Simulation summary

formula  space group  method  result
BaBiHgNa  No. 216  DFT (PBEsol)  heat of formation -0.64 eV atom⁻¹
NbRu2  No. 227  PBEsol+DMFT  largest long-lived d-shell local moment in the paramagnetic state 0.138 μB; highest instantaneous on-site magnetic moment of the d electrons 1.752 μB; quasiparticle mass enhancement 1.192